Relaxed structures from a DFT study of these cases:
- TiCl4 adsorbed on a full inhibitor layer of (dimethylamino)trimethylsilane (bound by SiMe3(NMe2) + H* → SiC3H9* + C2H7N; 3.4 per nm²) on amorphous TiO2 with 4.1 OH per nm²
- the reaction O-[C3H9Si]* + TiCl4 → O-TiCl3* + [C3H9Si]Cl at a full inhibitor layer of (dimethylamino)trimethylsilane (bound by SiMe3(NMe2) + H* → SiC3H9* + C2H7N; 3.4 per nm²) on amorphous TiO2 with 4.1 OH per nm²
- TiCl4 adsorbed on a full inhibitor layer of (dimethylamino)trimethylsilane (bound by SiMe3(NMe2) + H* → SiC3H9* + C2H7N; 3.4 per nm²), less one molecule per cell, on amorphous TiO2 with 4.1 OH per nm²
- the reaction O-H* + TiCl4 → O-TiCl3* + HCl at a full inhibitor layer of (dimethylamino)trimethylsilane (bound by SiMe3(NMe2) + H* → SiC3H9* + C2H7N; 3.4 per nm²), less one molecule per cell, on amorphous TiO2 with 4.1 OH per nm²
- the reaction O-[C3H9Si]* + TiCl4 → O-TiCl3* + [C3H9Si]Cl at a full inhibitor layer of (dimethylamino)trimethylsilane (bound by SiMe3(NMe2) + H* → SiC3H9* + C2H7N; 3.4 per nm²), less one molecule per cell, on amorphous TiO2 with 4.1 OH per nm²

They can include metastable forms and reference structures, such as a clean host or a free molecule. Learned potentials proposed many of the starting structures, and made any amorphous part.

A slab (C15Cl4H46O75Si5Ti37), relaxed in r2SCAN+rVV10 with the first 47 atoms held:
182
Lattice="13 0 0 -6.5 11.2583 0 0 0 30" pbc="T T F"
O 7.145 3.862 6
O -3.152 5.491 6.403
O 4.19 3.112 6.476
O 3.922 0.177 6.751
Ti 8.773 4.061 6.781
O -2.293 8.465 6.923
O 9.6 2.466 7.042
Ti 5.65 3.967 7.07
Ti -2.344 6.75 7.475
Ti 3.905 1.723 7.724
O 5.365 5.664 7.66
Ti -2.189 10.043 7.885
O -0.652 6.258 7.987
Ti 9.406 1.253 8.396
O 8.118 4.448 8.43
O 4.618 8.38 8.356
O 4.009 11.092 8.418
O 5.609 2.754 8.466
O 7.615 0.843 8.588
O 2.293 1.978 8.579
O -0.467 9.516 8.633
O -3.709 9.711 8.83
Ti 5.281 6.845 9.042
O 4.681 0.531 9.054
O -3.212 6.684 9.059
O 7.301 7.459 9.077
O 1.489 4.777 9.332
O 6.505 10.214 9.357
Ti 4.756 9.804 9.48
Ti 6.247 1.338 9.596
Ti 8.244 5.801 9.605
Ti 0.101 5.889 9.558
Ti -5.105 9.102 9.731
O 9.809 2.031 9.945
O 3.756 6.204 9.909
Ti 1.299 1.832 10.098
Ti 0.307 9.35 10.187
O 2.165 9.78 10.227
O -0.526 1.768 10.281
O 6.402 5.481 10.282
O 0.693 7.411 10.531
Ti 2.87 4.807 10.566
O -1.097 5.112 10.661
O 4.293 3.589 10.766
O 5.373 8.192 10.752
O -0.17 11.157 10.923
O 1.778 0.325 10.963
O 6.773 2.589 11.074
Ti 10.981 1.416 11.204
O 8.92 5.053 11.151
O 1.81 3.081 11.332
O -1.349 8.953 11.321
O 4.445 10.679 11.284
O -4.338 8.76 11.407
Ti 5.797 4.255 11.458
Ti -2.445 4.938 11.85
Ti 2.702 10.126 11.949
O 8.887 0.709 12.061
O 10.737 3.067 12.12
O 1.916 5.52 12.09
Ti 1.504 7.297 12.274
Ti 5.071 7.492 12.334
O 3.128 8.077 12.35
Ti -2.811 8.567 12.341
O 4.615 5.606 12.42
O 0.961 9.344 12.451
Ti 7.548 1.791 12.614
O -2.447 6.744 12.578
Ti 2.156 0.018 12.709
Ti -0.681 10.406 12.714
O -2.668 10.572 12.801
O 6.792 6.947 12.96
O 11.883 1.182 13.076
Ti 1.791 3.329 13.189
O 6.188 3.912 13.349
O 6.408 0.674 13.507
O 5.4 8.867 13.546
O -5.646 10.259 13.48
O 2.094 1.58 13.58
O 8.449 2.811 13.773
O -2.267 4.731 13.84
Ti -1.524 2.969 13.911
O 0.199 3.62 13.935
O 0.514 6.99 13.904
O 3.481 10.438 13.919
Ti 5.416 10.773 13.853
O -3.841 8.138 14.041
Ti 7.256 8.298 14.025
O -1.11 9.112 14.079
O 3.16 4.018 14.168
Ti 4.696 4.911 14.201
H 0.578 6.09 14.267
Ti -3.063 6.389 14.418
Ti 7.539 3.95 14.933
O 8.396 5.538 14.926
O 4.418 6.485 15.049
H 3.789 1.946 15.382
Ti -0.248 8.221 15.383
O 10.888 2.325 15.458
O 1.218 9.251 15.538
O 5.813 11.061 15.546
O -1.867 6.985 15.638
Ti 2.843 10.042 15.601
H -3.882 11.046 15.573
H 5.379 1.268 15.736
O 6.745 7.984 15.738
O 5.755 4.241 15.765
H 1.018 2.406 16.093
C 4.514 1.763 16.179
H -4.482 9.501 16.221
O 9.135 0.337 16.43
O 8.125 3.055 16.395
Ti 5.108 7.542 16.393
C -4.423 10.574 16.392
H 2.624 4.196 16.53
O 3.994 8.958 16.474
Ti 9.601 2.059 16.749
Cl 0.692 6.269 16.715
Si 0.431 0.095 16.774
H 6.756 0.121 16.903
H 4.053 1.069 16.88
C 0.656 1.92 17
Si 4.926 3.384 16.982
H -0.249 2.437 17.321
Cl -2.228 4.606 17.281
O -0.898 8.599 17.282
H -3.807 10.695 17.291
C 3.332 4.258 17.353
H 3.464 5.305 17.613
Ti -1.693 6.79 17.607
H 1.413 2.069 17.775
C 6.533 0.029 17.962
O 5.23 6.908 18.075
Cl -3.741 7.504 18.101
H 5.679 0.659 18.196
H 2.862 3.779 18.217
H 2.061 8.809 18.308
H 6.26 9.495 18.257
C 6.25 10.585 18.315
H 6.873 2.738 18.4
H 7.395 0.42 18.509
O 10.044 1.962 18.479
C 5.986 3.355 18.505
Si -0.274 9.558 18.549
H 5.228 10.911 18.514
H 6.311 4.377 18.712
C 1.343 8.86 19.131
H -6.129 10.866 19.171
H 5.411 3.001 19.365
H -2.493 10.101 19.471
H 1.272 7.869 19.573
H 3.99 9.188 19.557
H -0.54 3.497 19.675
Cl -0.923 6.383 19.681
Si 5.072 6.952 19.742
H 2.795 5.942 19.834
H 9.456 4.664 19.896
H 1.751 9.544 19.881
C -1.558 9.721 19.891
H -0.276 1.79 20.064
Si 10.311 2.339 20.076
H 4.027 4.707 20.104
C -0.872 2.672 20.308
H 7.099 5.575 20.298
C 3.764 5.745 20.298
H 7.464 7.296 20.258
C 4.559 8.652 20.315
H -1.779 8.812 20.444
H 8.207 3.548 20.464
C 9.266 3.804 20.539
C 6.706 6.562 20.538
H 5.424 9.261 20.581
H -1.191 10.474 20.598
H 3.838 11.223 20.82
H 8.711 0.651 20.913
C 9.772 0.861 21.077
H 3.925 8.561 21.201
H -0.662 2.944 21.345
H 3.641 5.861 21.379
H 9.462 4.109 21.571
H 6.583 6.613 21.625
H 9.908 1.046 22.146

A slab (C15Cl4H46O75Si5Ti37), relaxed in r2SCAN+rVV10 with the first 47 atoms held:
182
Lattice="13 0 0 -6.5 11.2583 0 0 0 30" pbc="T T F"
O 7.145 3.862 6
O -3.152 5.491 6.403
O 4.19 3.112 6.476
O 3.922 0.177 6.751
Ti 8.773 4.061 6.781
O -2.293 8.465 6.923
O 9.6 2.466 7.042
Ti 5.65 3.967 7.069
Ti -2.344 6.75 7.475
Ti 3.905 1.723 7.724
O 5.365 5.664 7.66
Ti -2.189 10.043 7.885
O -0.652 6.258 7.987
Ti 9.406 1.253 8.396
O 8.118 4.448 8.43
O 4.618 8.38 8.356
O 4.009 11.092 8.418
O 5.609 2.754 8.466
O 7.615 0.843 8.588
O 2.293 1.978 8.579
O -0.467 9.516 8.633
O -3.709 9.711 8.83
Ti 5.281 6.845 9.042
O 4.681 0.531 9.054
O -3.212 6.684 9.059
O 7.301 7.459 9.077
O 1.489 4.777 9.332
O 6.505 10.214 9.357
Ti 4.756 9.804 9.48
Ti 6.247 1.338 9.596
Ti 8.244 5.801 9.605
Ti 0.101 5.889 9.558
Ti -5.105 9.102 9.731
O 9.809 2.031 9.945
O 3.756 6.204 9.909
Ti 1.299 1.832 10.098
Ti 0.307 9.35 10.187
O 2.165 9.78 10.227
O -0.526 1.768 10.281
O 6.402 5.481 10.282
O 0.693 7.411 10.531
Ti 2.87 4.807 10.566
O -1.097 5.112 10.661
O 4.293 3.589 10.766
O 5.373 8.192 10.752
O -0.17 11.157 10.923
O 1.778 0.325 10.963
O 6.784 2.583 11.06
Ti 10.978 1.425 11.21
O 8.905 5.041 11.15
O 1.809 3.077 11.341
O -1.376 8.968 11.263
O 4.435 10.688 11.29
Ti 5.806 4.248 11.443
O -4.338 8.83 11.428
Ti -2.454 4.946 11.84
Ti 2.693 10.137 11.947
O 8.858 0.72 12.052
O 10.748 3.074 12.114
O 1.937 5.529 12.089
Ti 1.512 7.296 12.277
Ti 5.075 7.488 12.343
Ti -2.783 8.587 12.346
O 4.656 5.581 12.433
O 3.125 8.094 12.352
O 0.939 9.351 12.435
Ti 7.548 1.826 12.634
O -2.463 6.76 12.556
Ti -0.69 10.449 12.659
Ti -4.37 11.233 12.7
O -2.66 10.63 12.772
O 6.801 6.981 12.951
O 11.838 1.19 13.131
Ti 1.794 3.28 13.197
O 6.262 3.876 13.319
O 6.396 0.696 13.484
O -5.68 10.251 13.524
O 2.033 1.534 13.582
O 5.359 8.858 13.585
O -2.28 4.741 13.806
O 8.505 2.745 13.851
Ti -1.518 3.001 13.92
O 0.204 3.644 13.94
O 0.546 6.974 13.919
O -1.22 9.044 13.926
O 3.448 10.499 13.946
Ti 5.39 10.77 13.902
O 3.219 3.909 14.136
O -3.844 8.154 14.072
Ti 7.247 8.301 14.064
Ti 4.733 4.823 14.198
H 0.52 6.057 14.236
Ti -3.051 6.418 14.413
Ti 7.598 3.959 14.926
O 8.397 5.565 14.879
O 4.386 6.409 14.988
Ti -0.294 8.31 15.266
O 1.145 9.377 15.377
H 4.855 1.243 15.512
H 2.493 0.128 15.644
O 10.935 2.538 15.559
O -1.787 6.801 15.636
Ti 2.762 10.139 15.612
O 5.753 11.077 15.602
O 5.797 4.12 15.746
O 6.689 7.964 15.756
H -4.369 9.714 16.145
H 6.431 1.099 16.296
Ti 4.99 7.536 16.296
O 3.868 8.949 16.372
C -4.451 10.764 16.424
C 5.39 1.39 16.455
H 0.631 2.495 16.46
H 2.812 3.134 16.458
O 8.223 3.213 16.455
O 9.125 0.399 16.576
Ti 9.631 2.134 16.775
Si 0.332 0.058 16.882
Cl 0.648 6.482 16.92
O -1.123 8.869 16.918
Si 5.215 3.15 17.028
H 4.968 0.692 17.181
C 3.424 3.586 17.236
H 3.25 4.665 17.225
C 0.377 1.861 17.311
H -3.833 10.888 17.319
Ti -1.585 7.328 17.551
H -0.562 2.219 17.73
O 4.889 6.796 17.923
Cl -3.812 7.185 17.857
H 1.147 2.001 18.075
H 3.07 3.216 18.201
H 6.267 9.276 18.184
C 6.206 10.355 18.338
O 10.173 2.43 18.445
H 7.118 3.007 18.618
C 6.149 3.502 18.598
H 5.174 10.622 18.574
H 6.312 4.575 18.722
H 2.232 8.229 18.879
H 3.545 9.388 19.119
H 3.671 0.728 19.161
H 6.823 10.588 19.212
H -2.535 10.245 19.313
H 5.293 0.126 19.541
H 5.562 3.145 19.45
H 2.461 5.366 19.452
Si 4.302 7.031 19.479
C 3.108 8.461 19.49
Cl -0.972 7.175 19.717
C -2.275 11.226 19.717
H 3.962 4.62 20.033
C 3.36 5.528 20.05
Si 10.202 2.583 20.105
H 10.012 5.054 20.145
H -0.439 3.307 20.212
H 8.418 4.299 20.207
H 6.336 8.206 20.309
H 8.17 1.208 20.432
H -0.553 1.549 20.364
H 9.619 0.202 20.501
H 6.47 6.463 20.521
H 2.757 8.634 20.511
C -1.022 2.493 20.65
C 9.447 4.218 20.563
C 5.779 7.307 20.577
C 9.201 1.168 20.794
H 3.041 5.698 21.083
Si 3.832 0.078 21.53
H 3.55 2.531 21.619
H 9.437 4.34 21.65
H 5.466 7.411 21.62
H -0.949 2.581 21.737
Cl -4.717 10.98 21.725
H 9.173 1.202 21.886
H 5.202 2.062 22.046
H -1.988 9.044 22.124
C 4.147 1.797 22.166
H -0.688 10.198 22.429
C -1.768 10.042 22.507
H 3.896 1.885 23.225
H -2.042 10.075 23.563

A slab (C12Cl3H37O75Si4Ti37), relaxed in r2SCAN+rVV10 with the first 47 atoms held:
168
Lattice="13 0 0 -6.5 11.2583 0 0 0 30" pbc="T T F"
O 7.145 3.862 6
O -3.152 5.491 6.403
O 4.19 3.112 6.476
O 3.922 0.177 6.751
Ti 8.773 4.061 6.781
O -2.293 8.465 6.923
O 9.6 2.466 7.042
Ti 5.65 3.967 7.07
Ti -2.344 6.75 7.475
Ti 3.905 1.723 7.724
O 5.365 5.664 7.66
Ti -2.189 10.043 7.885
O -0.652 6.258 7.987
Ti 9.406 1.253 8.396
O 8.118 4.448 8.43
O 4.618 8.38 8.356
O 4.009 11.092 8.418
O 5.609 2.754 8.466
O 7.615 0.843 8.588
O 2.293 1.978 8.579
O -0.467 9.516 8.633
O -3.709 9.711 8.83
Ti 5.281 6.845 9.042
O 4.681 0.531 9.054
O -3.212 6.684 9.059
O 7.301 7.459 9.077
O 1.489 4.777 9.332
O 6.505 10.214 9.357
Ti 4.756 9.804 9.48
Ti 6.247 1.338 9.596
Ti 8.244 5.801 9.605
Ti 0.101 5.889 9.558
Ti -5.105 9.102 9.731
O 9.809 2.031 9.945
O 3.756 6.204 9.909
Ti 1.299 1.832 10.098
Ti 0.307 9.35 10.187
O 2.165 9.78 10.227
O -0.526 1.768 10.281
O 6.402 5.481 10.282
O 0.693 7.411 10.531
Ti 2.87 4.807 10.566
O -1.097 5.112 10.661
O 4.293 3.589 10.766
O 5.373 8.192 10.752
O -0.17 11.157 10.923
O 1.778 0.325 10.963
O 6.783 2.581 11.059
O 8.902 5.04 11.15
Ti 10.978 1.424 11.208
O 1.812 3.075 11.341
O -1.374 8.967 11.266
O 4.435 10.689 11.292
Ti 5.808 4.247 11.443
O -4.335 8.829 11.426
Ti -2.455 4.944 11.838
Ti 2.689 10.143 11.948
O 8.845 0.722 12.05
O 10.746 3.072 12.11
O 1.944 5.529 12.09
Ti 1.517 7.297 12.274
Ti 5.078 7.487 12.343
Ti -2.781 8.588 12.347
O 4.666 5.579 12.443
O 3.129 8.096 12.352
O 0.94 9.353 12.436
Ti 7.536 1.829 12.642
O -2.466 6.759 12.553
Ti -0.69 10.449 12.664
Ti -4.371 11.233 12.699
O -2.661 10.629 12.772
O 6.807 6.986 12.948
O 11.844 1.19 13.124
Ti 1.799 3.277 13.197
O 6.273 3.863 13.317
O 6.384 0.699 13.496
O -5.679 10.243 13.517
O 2.026 1.529 13.587
O 5.356 8.853 13.592
O -2.286 4.735 13.8
O 8.511 2.73 13.86
Ti -1.514 3 13.911
O 0.206 3.648 13.927
O 0.552 6.985 13.914
O -1.219 9.044 13.93
O 3.446 10.511 13.94
Ti 5.39 10.768 13.89
O 3.227 3.9 14.137
O -3.841 8.153 14.076
Ti 7.249 8.3 14.069
Ti 4.744 4.81 14.204
H 0.543 6.073 14.246
Ti -3.051 6.415 14.407
Ti 7.615 3.949 14.932
O 8.394 5.563 14.866
O 4.395 6.388 15.008
Ti -0.287 8.311 15.271
O 1.136 9.4 15.383
O 10.944 2.535 15.552
O -1.77 6.78 15.619
Ti 2.756 10.16 15.607
O 5.766 11.078 15.586
H 2.53 0.006 15.662
O 5.819 4.103 15.744
H 4.892 1.174 15.827
O 6.688 7.967 15.763
H 0.733 2.473 16.267
Ti 4.985 7.549 16.293
O 3.866 8.963 16.345
H -4.406 9.644 16.263
H 2.884 3.213 16.496
O 8.258 3.229 16.468
C -4.452 10.712 16.472
O 9.148 0.411 16.588
H 6.484 1.129 16.593
C 5.445 1.436 16.734
Ti 9.662 2.143 16.79
Si 0.344 0.096 16.856
Cl 0.682 6.469 16.876
O -1.114 8.827 16.933
Si 5.267 3.248 17.118
C 0.459 1.919 17.166
C 3.472 3.68 17.283
H 3.292 4.756 17.251
H -3.844 10.875 17.368
Ti -1.577 7.27 17.53
H 5.038 0.833 17.55
H -0.46 2.347 17.559
Cl -3.808 7.106 17.817
H 1.244 2.086 17.908
O 4.859 6.865 17.942
H 3.095 3.32 18.243
H 6.19 9.408 18.255
C 6.141 10.495 18.346
O 10.255 2.439 18.444
H 5.101 10.787 18.504
C 6.227 3.76 18.624
H 6.388 4.84 18.643
H 7.199 3.274 18.663
H 2.176 8.342 18.76
H 3.482 9.498 19.058
H 6.71 10.773 19.238
H 2.358 5.476 19.386
C 3.025 8.573 19.409
H 5.669 3.484 19.523
Si 4.202 7.131 19.466
H -0.359 3.896 19.743
Cl -0.975 6.988 19.681
H 9.651 5.019 20.019
C 3.223 5.652 20.029
H -0.07 2.187 20.104
Si 10.499 2.691 20.075
H 3.815 4.738 20.08
C -0.693 3.049 20.347
H 6.223 8.294 20.336
H 2.626 8.753 20.412
H 8.391 3.906 20.566
C 9.458 4.13 20.623
H 6.307 6.558 20.631
C 5.635 7.42 20.62
H 10.648 0.291 20.684
H 8.97 0.839 20.681
C 9.991 1.123 20.947
H 2.843 5.859 21.034
H -0.517 3.306 21.395
H 5.276 7.575 21.641
H 9.692 4.383 21.66
H 10.03 1.247 22.032

A slab (C12Cl4H38O75Si4Ti37), relaxed in r2SCAN+rVV10 with the first 47 atoms held:
170
Lattice="13 0 0 -6.5 11.2583 0 0 0 30" pbc="T T F"
O 7.145 3.862 6
O -3.152 5.491 6.403
O 4.19 3.112 6.476
O 3.922 0.177 6.751
Ti 8.773 4.061 6.781
O -2.293 8.465 6.923
O 9.6 2.466 7.042
Ti 5.65 3.967 7.07
Ti -2.344 6.75 7.475
Ti 3.905 1.723 7.724
O 5.365 5.664 7.66
Ti -2.189 10.043 7.885
O -0.652 6.258 7.987
Ti 9.406 1.253 8.396
O 8.118 4.448 8.43
O 4.618 8.38 8.356
O 4.009 11.092 8.418
O 5.609 2.754 8.466
O 7.615 0.843 8.588
O 2.293 1.978 8.579
O -0.467 9.516 8.633
O -3.709 9.711 8.83
Ti 5.281 6.845 9.042
O 4.681 0.531 9.054
O -3.212 6.684 9.059
O 7.301 7.459 9.077
O 1.489 4.777 9.332
O 6.505 10.214 9.357
Ti 4.756 9.804 9.48
Ti 6.247 1.338 9.596
Ti 8.244 5.801 9.605
Ti 0.101 5.889 9.558
Ti -5.105 9.102 9.731
O 9.809 2.031 9.945
O 3.756 6.204 9.909
Ti 1.299 1.832 10.098
Ti 0.307 9.35 10.187
O 2.165 9.78 10.227
O -0.526 1.768 10.281
O 6.402 5.481 10.282
O 0.693 7.411 10.531
Ti 2.87 4.807 10.566
O -1.097 5.112 10.661
O 4.293 3.589 10.766
O 5.373 8.192 10.752
O -0.17 11.157 10.923
O 1.778 0.325 10.963
O 6.811 2.571 11.066
O 8.887 5.011 11.139
Ti 10.97 1.417 11.212
O -1.373 8.971 11.226
O 1.814 3.076 11.335
O 4.438 10.67 11.317
Ti 5.831 4.216 11.404
O -4.332 8.937 11.453
Ti -2.464 4.937 11.82
Ti 2.673 10.136 11.949
O 8.869 0.735 12.086
O 10.755 3.06 12.102
O 1.971 5.543 12.08
Ti 1.506 7.298 12.28
Ti 5.033 7.471 12.34
Ti -2.723 8.61 12.339
O 4.692 5.588 12.396
O 3.142 8.126 12.366
O 0.936 9.352 12.404
O -2.494 6.766 12.492
Ti -4.407 11.115 12.646
Ti 7.563 1.847 12.678
Ti -0.668 10.449 12.71
O -2.657 10.685 12.724
O 6.813 7.085 12.855
O 11.788 1.165 13.177
Ti 1.787 3.197 13.187
O 6.287 3.878 13.292
O -5.832 10.16 13.43
O 6.397 0.731 13.507
O 1.907 1.442 13.505
O -2.289 4.732 13.766
O 0.496 7.005 13.831
O 8.517 2.764 13.925
Ti -1.513 3.004 13.916
O 0.21 3.636 13.919
O 5.226 8.714 13.905
O -1.292 9.048 13.861
Ti 7.32 8.3 14.036
O 3.404 10.472 14.012
Ti 5.313 10.76 13.955
O 3.28 3.774 14.073
Ti 4.75 4.747 14.136
H 0.431 6.083 14.125
O -3.829 8.192 14.077
Ti -2.973 6.434 14.372
Ti 7.641 4.036 14.948
O 8.401 5.636 14.852
O 4.355 6.384 14.851
O 0.939 9.584 15.167
H 2.583 0.516 15.413
Ti -0.466 8.309 15.388
O -1.683 6.795 15.474
O 10.982 2.605 15.579
Ti 2.484 10.243 15.624
O 5.808 11.045 15.63
O 5.807 4.174 15.71
Ti 4.953 7.816 15.727
H -4.106 10.031 15.686
O 6.748 7.899 15.757
C -4.265 11.02 16.118
O 8.909 0.65 16.298
H 5.153 1.219 16.269
H 0.598 2.613 16.436
O 8.278 3.459 16.548
O 3.638 8.987 16.462
H 2.93 3.093 16.558
Ti 9.607 2.243 16.733
Cl 1.306 6.932 16.658
Si 0.525 0.13 16.767
O -1.24 8.98 16.85
H 3.125 4.793 16.988
H -3.598 11.071 16.983
H -4.252 8.301 17.142
H 6.662 1.418 17.157
C 5.604 1.681 17.152
Si 5.269 3.505 17.18
C 3.438 3.778 17.239
C 0.441 1.914 17.259
H -3.541 6.734 17.537
O 4.608 7.087 17.539
H -0.51 2.154 17.733
C -3.666 7.763 17.886
H 5.143 1.217 18.028
H 1.229 2.084 17.998
H 5.017 6.371 18.038
H 6.681 9.273 18.042
H 6.775 5.221 18.206
Ti 3.013 8.073 18.227
C 6.674 10.345 18.248
H 3.074 3.579 18.25
Si -2.012 8.539 18.267
Cl 1.49 9.788 18.297
O 10.18 2.23 18.421
C 6.136 4.411 18.573
H -0.824 6.393 18.658
H 5.701 10.605 18.661
H -4.261 7.724 18.805
H -2.872 10.819 18.897
H -5.575 10.536 19.021
H 6.799 3.729 19.109
C -1.029 7.296 19.236
H 5.427 4.805 19.309
C -2.211 10.065 19.326
H -1.239 10.528 19.511
Cl 2.442 6.356 19.554
H -0.076 7.693 19.585
Cl 4.159 9.034 19.887
H 8.821 4.536 19.973
H -2.444 4.84 19.985
Si 10.118 2.418 20.073
H -1.613 7.015 20.118
H 7.817 1.507 20.234
H -0.427 2.569 20.339
H -2.629 9.775 20.295
C 9.768 4.216 20.411
H 12.018 0.9 20.547
H 9.016 0.261 20.565
C 8.772 1.313 20.729
C 11.781 1.944 20.76
H 9.725 4.416 21.484
H 8.629 1.464 21.801
H 11.797 2.074 21.845

A slab (C12Cl4H38O75Si4Ti37), relaxed in r2SCAN+rVV10 with the first 47 atoms held:
170
Lattice="13 0 0 -6.5 11.2583 0 0 0 30" pbc="T T F"
O 7.145 3.862 6
O -3.152 5.491 6.403
O 4.19 3.112 6.476
O 3.922 0.177 6.751
Ti 8.773 4.061 6.781
O -2.293 8.465 6.923
O 9.6 2.466 7.042
Ti 5.65 3.967 7.07
Ti -2.344 6.75 7.475
Ti 3.905 1.723 7.724
O 5.365 5.664 7.66
Ti -2.189 10.043 7.885
O -0.652 6.258 7.987
Ti 9.406 1.253 8.396
O 8.118 4.448 8.43
O 4.618 8.38 8.356
O 4.009 11.092 8.418
O 5.609 2.754 8.466
O 7.615 0.843 8.588
O 2.293 1.978 8.579
O -0.467 9.516 8.633
O -3.709 9.711 8.83
Ti 5.281 6.845 9.042
O 4.681 0.531 9.054
O -3.212 6.684 9.059
O 7.301 7.459 9.077
O 1.489 4.777 9.332
O 6.505 10.214 9.357
Ti 4.756 9.804 9.48
Ti 6.247 1.338 9.596
Ti 8.244 5.801 9.605
Ti 0.101 5.889 9.558
Ti -5.105 9.102 9.731
O 9.809 2.031 9.945
O 3.756 6.204 9.909
Ti 1.299 1.832 10.098
Ti 0.307 9.35 10.187
O 2.165 9.78 10.227
O -0.526 1.768 10.281
O 6.402 5.481 10.282
O 0.693 7.411 10.531
Ti 2.87 4.807 10.566
O -1.097 5.112 10.661
O 4.293 3.589 10.766
O 5.373 8.192 10.752
O -0.17 11.157 10.923
O 1.778 0.325 10.963
O 6.785 2.586 11.063
Ti 10.976 1.406 11.201
O 8.903 5.046 11.153
O 1.809 3.073 11.345
O -1.381 8.974 11.266
O 4.436 10.676 11.282
Ti 5.803 4.253 11.444
O -4.352 8.814 11.439
Ti -2.454 4.95 11.838
Ti 2.695 10.1 11.957
O 8.891 0.7 12.069
O 10.757 3.066 12.098
O 1.918 5.515 12.081
Ti 1.487 7.285 12.306
Ti 5.078 7.487 12.333
Ti -2.783 8.592 12.347
O 4.632 5.585 12.436
O 3.117 8.07 12.366
O 0.939 9.357 12.437
Ti 7.577 1.811 12.606
O -2.441 6.765 12.553
Ti 2.128 0.017 12.713
Ti -0.697 10.475 12.658
O -2.672 10.662 12.737
O 6.807 6.952 12.941
O 11.824 1.166 13.126
Ti 1.779 3.316 13.197
O 6.249 3.913 13.329
O 6.418 0.71 13.487
O 5.405 8.875 13.52
O 2.057 1.576 13.6
O -5.654 10.287 13.582
O 8.513 2.81 13.772
O -2.27 4.731 13.793
Ti -1.557 2.975 13.901
O 0.174 3.622 13.938
O 0.527 6.924 13.925
O -1.229 9.134 13.931
Ti 5.377 10.761 13.915
H 0.217 6.008 14.021
Ti 7.277 8.303 14.009
O 3.45 10.403 13.955
O -3.825 8.142 14.079
O 3.192 3.969 14.155
Ti 4.732 4.842 14.193
Ti -2.985 6.417 14.436
Ti 7.599 3.954 14.91
O 8.479 5.508 15.018
O 4.482 6.425 15.06
Ti -0.451 8.308 15.306
O 1.333 8.971 15.421
H 4.86 1.131 15.474
O 10.794 2.448 15.49
O -1.656 6.829 15.521
Ti 2.811 9.909 15.62
O 5.652 11.068 15.635
O 5.772 4.096 15.741
O 6.72 7.924 15.686
H -4.214 10.996 15.926
H 0.693 2.482 16.19
H 6.375 0.923 16.363
C 5.352 1.292 16.437
O 8.092 3.026 16.397
Ti 5.132 7.429 16.432
O 9.046 0.195 16.53
H 2.842 2.554 16.547
O 4.043 8.813 16.476
H 2.953 4.276 16.649
Ti 9.507 1.956 16.69
O -0.969 9.132 16.818
H -4.782 9.566 16.804
C -4.743 10.656 16.82
Si 0.084 0.196 16.99
Si 5.185 3.067 16.956
C 0.296 2.036 17.102
C 3.343 3.355 17.09
H 4.826 0.664 17.163
H -0.638 2.534 17.347
H 3.466 5.725 17.655
H -4.137 10.951 17.682
H 1 2.237 17.912
H -2.627 5.422 17.915
O 4.262 6.232 17.859
H 3.021 3.307 18.132
H 1.195 7.331 18.058
H -0.342 6.448 18.157
O 10.064 2.343 18.346
H 8.693 5.106 18.349
Si -0.681 8.898 18.435
H 5.328 9.875 18.456
C 5.677 10.902 18.512
C 6.054 3.426 18.564
H 6.45 4.443 18.594
C 0.235 7.272 18.585
Cl 6.51 7.472 18.564
H 1.332 10.354 18.567
H 11.317 0.287 18.707
H 6.901 2.753 18.702
C 9.711 5.148 18.742
H -3.029 8.204 18.788
H -0.123 11.248 19.003
C 0.378 10.282 19.094
H -0.345 3.971 19.287
C -2.324 8.856 19.309
H 5.374 3.298 19.41
H -2.764 9.854 19.353
H 6.349 10.975 19.373
Si 10.214 3.529 19.511
H -3.252 5.954 19.48
H 0.459 7.02 19.624
Ti 4.601 6.581 19.765
C -1.008 3.592 20.067
Cl 2.954 5.143 20.223
H 0.594 10.116 20.154
H -2.22 8.496 20.336
Cl 3.676 8.469 20.331
H -0.648 2.604 20.365
H 8.063 3.073 20.667
C 9.119 3.07 20.943
H -0.912 4.255 20.932
H 9.369 2.075 21.32
Cl 5.985 5.929 21.356
H 9.245 3.78 21.764
